Computed values

a-InGaZnO4 model prepared by cooling at 3 K/ps, Ga atom (bonded to 4 O at 1.83 to 1.98 Å), defect-free, quenched sample 3 by HSE06 on r2SCAN geometries (remark: such values missed their lab check; a learned potential made the glass) → ⁷¹Ga NMR quadrupolar coupling parameter C_Q 22.8 MHz